Formula  Space group  Theory  Result
AgCuZnGeTe4  I-4  HSE06+D3  magnetic moment per atom 0.00 μB per atom
Tl2MoF5  Pnma  r2SCAN+U  V/N 17.7 Å³/atom